BEEF-vdW gives Cd4As2Br3 (Pa-3) a calculated band-gap energy of 0.96 eV.

DFT-PBEsol predicts that cubic CdF2 has a lattice parameter a of 5.382 angstrom. In experiments on it, a = 5.388 Å (cubic).